DFT results

When an isolated slab with 10 metal-atom layers built from bulk P21/c Hf0.5Zr0.5O2 in the (111) orientation (alternately stacked hafnium and zirconium planes, uncoated) is calculated with r2SCAN+rVV10 (remark: the same calculation in HSE06 missed its lab check; the k-mesh can miss a band edge), the bulk-based ionization potential (IP) of the surface with higher E_vac is 7.34 eV and the ionisation energy I from bulk E_v at the face with lower E_vac is 7.29 eV.
We ran ωB97M-V//ωB97X-D3(BJ) on gaseous CH2NHMe⁻ (anion of: methylaminomethyl radical) (remark: more diffuse functions might bind the anion more; the ion is at best metastable) and found that its multiplicity of the electronic ground state is 1.
When an O atom (bonded to 4 In; 3.65 Å from the defect) at interstitial H (charge +1; as a hydroxyl; nearest metals Zn at 2.5 Å, In at 2.7 Å, In at 2.8 Å, In at 3.2 Å and In at 3.2 Å) in In-Ga-Zn oxide (amorphous, 2:1:1 metal atomic ratio) is calculated with HSE06 on r2SCAN geometries (remark: such values missed their lab check; a learned potential made the glass), the NQCC C_Q for ¹⁷O is 3.51 MHz.
When the reaction B-N + NH3 → B-NH2 + H-N of one molecule with one B-N bond in a-BN with sp² hybridization (single typical site: bond length 1.47 Å, B under attack with 3 N neighbors, departing N with 3 B neighbors and angles to the bond of 110° and 122°) is calculated with r2SCAN+rVV10 (remark: this method missed its lab check on reaction energies; the glass is a bond-switching model; other bonds change too; the attacked bond doesn't fully break), the energy change on reaction, starting from the free gas and the gas-free glass (negative when favoured) is 0.50 eV.
We ran RPBE//rev-vdW-DF2 on CCHCHCCHC* → CHCCHCHC* + C* on I/Rh(111) (I precoverage = 3.0 nm⁻²) (supercell area of 1.01 nm²) (remark: not checked against measurements) and found that its reaction energy relative to isolated adsorbed species, without coadsorbate interactions is 0.07 eV.
We ran rev-vdW-DF2//r2SCAN+rVV10 on the etch step (*O)3Si(OH) + HF(g) → (*O)3SiF + H2O(g) (HF replacing OH, with a neighbouring group of the surface as the proton's relay) on amorphous SiO2 surface bearing 4.1 OH per square nanometre (Si site with initial Si–O bond lengths of 1.59, 1.61, 1.64 and 1.65 Å, cell area 1.45 nm²) (remark: not checked against measurements; one patch of a glass that a learned potential made; one site of one small amorphous model; the surface is metastable, as it has a lower form) and found that its pre-reaction adsorption energy, negative for a bound state is -0.74 eV, its energy of the separated products relative to the separated reactants is -0.30 eV, its energy of the adsorbed product state with respect to the separated reactants is -0.32 eV and its desorption energy of the gaseous reaction product is 0.02 eV.
We ran HSE06 on r2SCAN geometries on a Ga atom (bonded to 6 O; to 4 O without the defect; 2.39 Å from the defect) at interstitial H (charge +1; as a hydroxyl; nearest metals Ga at 2.3 Å, Ga at 2.4 Å, Ga at 2.5 Å, Ga at 2.5 Å and Ga at 3.1 Å) in amorphous Ga-Zn oxide (Ga:Zn = 5:1) (remark: such values missed their lab check; a learned potential made the glass) and found that its C_Q (e²qQ/h) of ⁷¹Ga is 18.1 MHz.
When Al:ZrO2, monoclinic P21/c, with Al on 6.25% of cation sites, compensating V_O on 1.56% and uncompensated V_O on 1.56% of O sites (σ = 0, single SQS configuration, Zr30Al2O62) is calculated with r2SCAN (remark: not checked against measurements), the tr(ε^S)/3 (static, relative) is 19.2, the direction-averaged optical permittivity is 4.92, the ε_min^S (static, smallest principal value) is 16.1, the second-largest principal static permittivity at constant strain is 19.8 and the largest principal static dielectric constant at fixed strain is 21.8.